Calculated properties

Crystal, Space group, Case, Functional, Remark, Result
amorphous gallium zinc oxide with an atomic Ga:Zn ratio of 1:2, -, "Zn atom (neighbours O at 1.88, 1.89 and 1.93 Å; nearest metal Ga at 2.91 Å; 2.44 Å from the defect) at interstitial H (charge +1; as a hydroxyl; nearest metals Ga at 2.4 Å, Zn at 2.4 Å, Zn at 2.4 Å, Zn at 2.7 Å and Zn at 2.9 Å)", LAK ΔSCF on r2SCAN geometries, "not checked against measurements; a learned potential made the glass; includes a lasting rearrangement of the glass; without the cell's charged background, about 0.2 eV higher per unit of positive charge", "Zn 2p chemical shift in binding energy, referenced to the average of all Zn sites in the defect-free film 1.07 eV"
reaction 2 Ni(CH2CHCH2)Cp(g) + SiCl4(g) + 8/5 H2(g) → Ni2Si(s) + 16/5 CpH(g) + 4 HCl(g), -, -, CCSD(T) with measured sublimation enthalpies and rev-vdW-DF2's formation energy of the solid, -, enthalpy of reaction at 298 K 1.55 eV
an interstitial N2 molecule in amorphous In-Ga-Zn oxide (In:Ga:Zn = 1:2:1), -, "at a site beside a void where it rests at charge 0 as an N2 molecule, with N bonded to no metal, and N bonded to no metal, Fermi level at the conduction band minimum, against N2 gas", DD-PBE0, a learned potential made the glass; not checked against measurements; without dispersion; one site in one model, E^f (q = 0) 1.02 eV
amorphous Al2O3 with 7.2 OH per nm², -, "reaction O-H* + Ru(cymene)(chd) → O-Ru(cymene)(chd·H)* (Ru(cymene)(chd) = (1,3-cyclohexadiene)(p-cymene)ruthenium), 1.11 nm² cell", optB88-vdW//r2SCAN+rVV10, r2SCAN+rVV10 missed its lab check on barriers; a lower path may exist; crowded by its periodic images; includes a surface proton's move; one patch of a glass that a learned potential made; the saddle may be that of another motion; the slab has a lower form, "ETS − EIS, with the adsorbed state as initial state (IS) 0.92 eV"
bare (001) surface of C54-TiSi2, -, "C atom (bonded to 3 H and C; 3.4 Å above the adsorbate-free surface's top heavy atom) of intact adsorbed AlEt3, adsorbate coverage of 0.64 per nm²", PBEsol ΔSCF on r2SCAN+rVV10 geometries, "its lab check passed, but had no case like this; the thin slab distorts; the surface is metastable, as it has a lower form", carbon 1s electron binding energy below the Fermi level after calibration against a single experimental peak 285.02 eV
bare monoclinic ZrO2(-111), -, "Mo atom (bonded to 6 C) of intact adsorbed Mo(CO)6, coverage 0.75 per nm²", r2SCAN on r2SCAN+rVV10 geometries, -, "Mo Bader charge (ground state) 1.42 e; Bader charge of Mo with the core hole (hole charge included) 1.11 e; ΔN_Bader of the adsorbate (core-hole state minus ground state, overestimates charge transfer) 0.16"
hexagonal Al3Y, #194, Y–vacancy pair on the Al sublattice, RPBE, the same calculation in r2SCAN missed its lab check on diffusion in compounds, "migration barrier perpendicular to the c axis 2.26 eV; activation energy for diffusion in the basal plane (formation + migration), stoichiometric crystal at 300 °C 5.33 eV; c-axis migration barrier 1.35 eV; Ea of diffusion along [001], formation energy included, stoichiometric material at 300 °C 4.42 eV"
"freestanding Hf0.5Zr0.5O2 membrane with (011) faces and 8 cation layers, derived from the monoclinic P21/c polymorph", -, "2 H2O adsorbed on each side of the slab per 38 Å² cell, alternating Hf and Zr cation planes", r2SCAN+rVV10, not checked against measurements; sensitive to the arrangement of H, bond length averaged over cation layer 7 counting inward from the surface with the higher vacuum level E_vac 2.126 angstrom; bond length averaged over cation layer 8 counting inward from the surface with the higher vacuum level E_vac 2.100 angstrom
pristine InP(110) after adsorption of 6.1 HF/nm², -, "removal of one surface atom as InF(g), A = 1.47 nm² per surface cell", r2SCAN+rVV10, not checked against measurements; an upper bound, "lowest removal energy found among the sites, with any ligands supplied by the surface 3.45 eV"
"a-InGaZnO4 (low density, 5.53 g/cc)", -, "O atom (bonded to 1 In and 3 Zn at 1.92 to 2.15 Å), quenched structure 7, no defects", r2SCAN with semicore states, such values missed their lab check; a learned potential made the glass, C_Q(¹⁷O) -1.97 MHz
O-deficient orthorhombic Pca2_1 HfO2 with uncompensated vacancies on 1.56% of the O sites, -, "Hf32O63 cell, film with (111) orientation at 0% equibiaxial strain", r2SCAN+rVV10, not checked against measurements, lattice constant a 5.228 angstrom; b lattice parameter 5.017 angstrom; unit-cell parameter c 5.036 angstrom
OH-terminated 4H-SiC(0001) (one OH per surface Si atom), -, "band of the bend of OH bonded to Si (the higher in wavenumber of 2 such; one mode per cell), A_cell = 1.0 nm²", GGA-PBEsol, an idealized termination, harmonic frequency 1059 cm⁻¹
Ru(0001)-(2×2) with 0.25 ML of O in hcp sites, -, "Cl atom (in Cl4Si2; bonded to Si, and to Ru of the surface; Cl-Si 2.13 Å, Cl-surface Ru 2.55 Å) of reacted Si2Cl6 (split into Cl4Si2 (on O and Ru) and 2 × Cl (on Ru)), adsorbate coverage of 0.99 per nm²", PBEsol ΔSCF on r2SCAN+rVV10 geometries, "its lab check passed, but had no case like this; other products may be lower", chlorine 2p3/2 electron binding energy below the Fermi level after calibration against a single experimental peak 199.50 eV
Mg2Cu, Fddd, with a the shortest axis and c the longest, RPBE, not checked against measurements, ballistic conductance per unit area across the (001) plane 0.509 ×10¹⁵ S/m²; ballistic conductance per unit area across the (100) plane 0.613 ×10¹⁵ S/m²; ballistic conductance per unit area across the (010) plane 0.570 ×10¹⁵ S/m²; ballistic conductance per unit area across the (110) plane 0.592 ×10¹⁵ S/m²; ballistic conductance per unit area across the (101) plane 0.607 ×10¹⁵ S/m²; ballistic conductance per unit area across the (011) plane 0.552 ×10¹⁵ S/m²
"aqueous conversion of [Zn(C7H6N2)(OH)(H2O)2]⁺ (tetrahedral, singlet, ligand bound by 1 ring N, protonated at ring N) to [Zn(C7H5N2)(H2O)5]⁺ (octahedral, singlet, ligand bound by 1 ring N)", -, "balanced by liquid water; ligand, in any protonation state: benzimidazole", ωB97M-V/SMD//B3LYP-D4 with no outer waters, not checked against measurements, change in standard Gibbs free energy at 25 °C 18.9 kJ/mol
hexagonal lanthanum oxide, #164, "scandium-on-lanthanum substitution, most favourable atomic arrangement for each defect charge", HSE06, the supercell may bias an open shell's anisotropy; not checked against measurements, "variation in defect formation energy with Fermi level at the top of the valence band, charge state +1, isotropic volume change of -1.5% -30 meV; variation in defect formation energy with Fermi level at the top of the valence band, charge state +1, isotropic volume change of +1.5% 12 meV; change in defect formation energy at -2% biaxial strain in the (001) plane for charge state +1, with the Fermi level at the VBM -148 meV; change in defect formation energy at +2% biaxial strain in the (001) plane for charge state +1, with the Fermi level at the VBM 191 meV; change in defect formation energy at -1% strain under uniaxial stress along [100] for charge state +1, most favorable orientation, Fermi level at the VBM 14 meV; change in defect formation energy at +1% strain under uniaxial stress along [100] for charge state +1, most favorable orientation, Fermi level at the VBM 17 meV"